First-principles data

We ran r²SCAN on a near-interface hydrogen interstitial in SiO₂/4H-SiC(1-100) (1.8 Å into the 4H-SiC from interface 2, bonded to 1 Si at charge +1, bonded to 1 Si at charge -1) (remark: one site in one model; includes a wider rearrangement of the stack; involves a charge that breaks a bond of the interface's own; the defect moves or rebonds away from this site; the same calculation in HSE06 missed its lab check) and found that its E(+1/0) − E_V in terms of the 4H-SiC valence band edge is 0.30 eV and its E(0/-1) − E_V in terms of the 4H-SiC valence band edge is 1.67 eV.
When a near-interface carbon interstitial in Al₂O₃/4H-SiC(0001) (3.1 Å into the amorphous Al2O3 from interface 1, the Si face, (0001), of 4H-SiC against Al2O3, bonded to 1 Al + 2 O at charge +2, bonded to 4 Al at charge -4) is calculated with HSE (remark: one site in one model; includes a wider rearrangement of the stack; the defect moves or rebonds away from this site; its depth differs with its charge; this method missed its lab check), the E(0/-3) − E_V in terms of the 4H-SiC valence band edge is 1.73 eV, the E_C − ε(0/-3) of 4H-SiC is 1.41 eV, the thermodynamic charge-state transition energy (0/-3) measured from the valence band top of amorphous Al₂O₃ is 3.62 eV and the E_CBM(a-Al₂O₃) − ε(0/-3) is 1.82 eV.